Task: estimate the a collision-limit estimate on r²SCAN-D4//PBE0-D3(BJ) result for the gas-phase reaction SbH2 → SbH + H (remark: not checked against measurements).
Answer: log10 of an upper bound on the high-pressure rate constant in s⁻¹ (200 °C) -12.9, log10 of an upper bound on the high-pressure rate constant in s⁻¹ (300 °C) -8.0 and log10 of an upper bound on the high-pressure rate constant in s⁻¹ (400 °C) -4.4

Q: What does a collision-limit estimate on ωB97M-V//PBE0-D3(BJ) give for the gas-phase reaction [BeH2]2 → 2 BeH2 (remark: not checked against measurements)?
A: The log10 of an upper bound on the high-pressure rate constant in s⁻¹ (200 °C) is 2.5, the log10 of an upper bound on the high-pressure rate constant in s⁻¹ (300 °C) is 4.8 and the log10 of an upper bound on the high-pressure rate constant in s⁻¹ (400 °C) is 6.5.